Simulation summary

We ran r2SCAN on HfTiSi (space group P4/nmm) and found that its volumetric mass density is 7.953 g/cm3, its mean distance to the closest neighbouring atom is 2.628 Å, its lattice parameter a is 3.843 Å, its lattice constant c is 7.193 Å and its average Hf-site bond length (8 nearest neighbors) is 2.762 Å.

When Cd₂SiGeP₃Sb (space group P1) is calculated with HSE06, the volumetric mass density is 4.702 g/cm3, the mean distance to the closest neighbouring atom is 2.382 Å, the lattice parameter a is 5.842 Å, the length of lattice vector b is 5.948 Å, the lattice constant c is 6.825 Å and the average Sb-site bond length (4 nearest neighbors) is 2.670 Å.

When IrPb (space group Cmcm) is calculated with r2SCAN, the volumetric mass density is 15.71 g/cm3, the mean distance to the closest neighbouring atom is 2.782 Å, the lattice parameter a is 4.147 Å, the length of lattice vector b is 7.189 Å, the lattice constant c is 5.663 Å and the average Pb-site bond length (8 nearest neighbors) is 3.014 Å.

We ran r2SCAN on CaMoF₆ (space group Fm3̄m) and found that its volumetric mass density is 2.782 g/cm3, its mean distance to the closest neighbouring atom is 1.997 Å, its lattice parameter a is 8.420 Å and its average Mo-site bond length (6 nearest neighbors) is 1.961 Å.

We ran r2SCAN on Bi2Se3 (space group R-3) and found that its volumetric mass density is 6.737 g/cm3, its mean distance to the closest neighbouring atom is 2.936 Å, its lattice parameter a is 7.275 Å, its lattice constant c is 21.13 Å and its average Bi-site bond length (6 nearest neighbors) is 2.950 Å. In experiments on Bi2Se3 (tetradymite, R-3m), the density is 7.51 g/cm³.

When CdInBiTe (space group R3m) is calculated with PBEsol, the volumetric mass density is 6.474 g/cm3, the mean distance to the closest neighbouring atom is 2.859 Å, the lattice parameter a is 4.677 Å, the lattice constant c is 22.90 Å and the average Bi-site bond length (4 nearest neighbors) is 2.870 Å.

When C8H8BrNSe2 (space group P21) is calculated with rVV10, the volumetric mass density is 2.335 g/cm3, the mean distance to the closest neighbouring atom is 1.263 Å, the lattice parameter a is 3.988 Å, the length of lattice vector b is 9.775 Å, the lattice constant c is 12.99 Å and the interaxial angle β in the conventional cell is 91.83 degrees.

We ran r2SCAN on Y₃In₂N₅ (space group Immm) and found that its volumetric mass density is 6.758 g/cm3, its mean distance to the closest neighbouring atom is 2.388 Å, its lattice parameter a is 3.406 Å, its length of lattice vector b is 4.837 Å, its lattice constant c is 16.89 Å and its average Y-site bond length (6 nearest neighbors) is 2.407 Å.